Simulation summary

* magnesium aluminum titanium nitride (MgAl2TiN4) (P-6m2): DFT-PBE ΔHf -1.07 eV atom⁻¹
* MnCrAl2O4Cl4 (Fmm2), 2D sheet, 1 layer: vdW-DF-cx (remark: doubtful) CBM depth below vacuum 5.95 eV
* ordered Ba0.5Ca0.5Ga4 (Cmmm): DFT-PBE D(E) averaged from about 0.4 eV below to about 0.4 eV above EF 0.284 states/eV per atom
* cadmium telluride (CdTe), (110) slab, 13.6 Å film: DFT (LDA) CBM depth below vacuum 4.21 eV; vs measured: CdTe (F-43m): electron affinity 4.28 eV (p-type)
* InAl5N6 (C2/m): DFT-PBEsol calculated band gap Eg 3.20 eV
* HfSTe (P3m1), As incorporated on the S sublattice (AsS), 1 in 9: PET-OMat-S (machine-learned potential) (remark: doubtful: it includes the strain energy of another functional's geometry) energy of substitution 1.77 eV
* ordered Hf0.25Zr0.75O2 (Amm2), Lu incorporated on the Zr sublattice (LuZr) (site 2 of 2), 1 in 6: DFT-HSE06 calculated largest energy gap near the Fermi level 5.497 eV, calculated highest occupied to lowest unoccupied eigenvalue gap 0.000 eV, total spin moment ms of the cell 1 Bohr magnetons, maximum atom-resolved spin moment 0.083 Bohr magnetons
* β-Si3N4 (P63/m), (0001) slab, 4.4 Å film: optB88-vdW valence band maximum below the vacuum level 6.07 eV